Calculated properties

rev-vdW-DF2//r2SCAN+rVV10 predicts that the reaction O-H* + Co(MeCp)2 → O-Co(MeCp)* + MeCpH (first ligand exchange) on α-cristobalite SiO2(101) with 4.9 single silanols per nm² (1.63 nm² cell) (remark: r2SCAN+rVV10 missed its lab check on barriers; a spin crossing wasn't calculated) has a forward reaction barrier from the adsorbed state of 0.97 eV, a transition state energy with respect to the isolated reactants of 0.25 eV and an Eb,rev from an intermediate state of 0.17 eV.
rev-vdW-DF2//r2SCAN+rVV10 gives the reaction PHC(CH3)3* → PH2* + CH2C(CH3)2(g) (β-hydride elimination; the group's β H atom goes to the P atom that bore the alkyl) at the two atoms of one dimer (Ge-PHC(CH3)3 and Ge-H) on otherwise H-covered Ge(001)-2×1 (2.56 nm² cell) (remark: not checked against measurements; a lower path may exist; its electronic state is in doubt) a forward activation energy of 2.45 eV and an activation energy of the reverse reaction starting from the adsorbed products of 1.49 eV.
RPBE//r2SCAN+rVV10 gives the reaction W(CO)6 → W(CO)5* + CO (neutral ligand's displacement) on hydroxylated α-Al2O3(0001), with 15.3 bridging OH per nm² (1.37 nm² cell) (remark: not checked against measurements; a lower path may exist) a forward reaction barrier from the adsorbed state of 2.08 eV, a transition state energy with respect to the isolated reactants of 2.25 eV, an activation energy of the reverse reaction starting from the adsorbed products of 0.47 eV and an overall energy barrier including desorption (largest rise from any state to a later one) of 2.25 eV.
rev-vdW-DF2//r2SCAN+rVV10 gives the etch step *PH + HCl(g) → Cl (on 1 Ga) + *PH-H (HCl splitting its H-Cl bond; once the site has reacted with 1 HCl) on unpassivated GaP(110) surface (1.25 nm² cell) (remark: not checked against measurements) an intrinsic barrier from the adsorbed state of 0.88 eV, a TS energy relative to separated reactants of 0.13 eV and an Ea,rev of 0.59 eV.
r2SCAN+rVV10 gives the etch step *GaF2 + HF(g) → *GaF2-F + H (on 1 N) (HF splitting its H-F bond) on GaN(0001) with 75 % F coverage relative to top-layer Ga (1.05 nm² cell) (remark: not checked against measurements; the polar slab has an unscreened field) an intrinsic barrier from the adsorbed state of 1.45 eV and a TS energy relative to separated reactants of 0.16 eV.
RPBE//r2SCAN+rVV10 gives the reaction In(CH3)2* → InCH3* + CH3* (decomposition of an adsorbed fragment; the group's CH3 moves to a surface As atom that is bonded to its site, and its In atom bonds to a surface As atom that is two bonds from its site) at a threefold atom at the trench's edge and the dimer atom that it bears (Ga-CH3 and As-In(CH3)2) on otherwise clean GaAs(001)-β2(2×4) (2.55 nm² cell) (remark: r2SCAN+rVV10 missed its lab check on barriers; other bonds change too; the saddle covers only part of the step; the surface rearranged as it relaxed) a forward activation energy of 1.97 eV.
r2SCAN+rVV10 gives the reaction PH2C(CH3)3(g) → PHC(CH3)3* + H* (dissociative adsorption) at the two atoms of one dimer (bare As and bare As) on clean InAs(001)-β2(2×4) (the dimer is a top one, 2.96 nm² cell) (remark: this method missed its lab check on barriers; the adsorbed state is at another site) a forward reaction barrier from the adsorbed state of 1.77 eV.
r2SCAN+rVV10 gives the reaction CCTBA → CO* + C11H10Co2O5* (dissociative adsorption) on clean Ta(110) (1.23 nm² cell) (remark: this method missed its lab check on barriers) a forward reaction barrier from the adsorbed state of 0.22 eV, a transition state energy with respect to the isolated reactants of -10.12 eV and a reverse reaction barrier of 0.23 eV.
r2SCAN+rVV10 predicts that the etch step (*Si)(*SiH)2SiH + H2O(g) + H2O(g) → (*SiH)2SiH(OH) + *SiH + H2O(g) (H2O breaking the Si-Si back bond, with a second H2O as the proton's relay) on Si(110), with one H on each top Si atom (1.25 nm² cell) (remark: this method missed its lab check on barriers; a higher saddle may lie on the way; a lower path may exist; the saddle covers only a later part of the step) has a ΔE‡ relative to the adsorbed reactants of 1.75 eV and a barrier height relative to the separated reactants of 1.21 eV.
r2SCAN+rVV10 gives the reaction SiHCl3 → SiHCl2* + Cl* (dissociative adsorption) on bare TiN film surface, (100) orientation (1.16 nm² cell) (remark: this method missed its lab check on barriers) a forward reaction barrier from the adsorbed state of 0.39 eV, a transition state energy with respect to the isolated reactants of -1.58 eV and a reverse reaction barrier of 0.25 eV.
rev-vdW-DF2//r2SCAN+rVV10 gives the reaction O-GaEt2* + H2O2 → O-GaEt(OEt)* + H2O (oxidant's insertion; following O-H* + GaEt3 → O-GaEt2* + C2H6; the grafted Ga is bonded to one O and one OH of the surface) on OH-terminated β-Ga2O3(010) with 5.8 terminal OH/nm² plus 5.8 bridging OH/nm² (1.37 nm² cell) (remark: not checked against measurements; a higher saddle may lie on the way; a lower path may exist; a structure isn't fully relaxed; the barrier may be largely the molecule's release from another site) a forward reaction barrier from the adsorbed state of 1.06 eV, a transition state energy with respect to the isolated reactants of 0.09 eV and an activation energy of the reverse reaction starting from the adsorbed products of 4.73 eV.
HSE06-D3(BJ)//r2SCAN+rVV10 predicts that the reaction Ta(NMe2)5 → Ta(NMe2)4* + NMe2* (dissociative adsorption) on bare anatase TiO2(101) (1.16 nm² cell) (remark: r2SCAN+rVV10 missed its lab check on barriers; a lower path may exist; crowded by its periodic images) has a forward reaction barrier from the adsorbed state of 0.75 eV, a transition state energy with respect to the isolated reactants of -1.00 eV, a reverse reaction barrier of 0.92 eV and an Ea,overall (largest energy increase from any state to a later one) of 0.75 eV.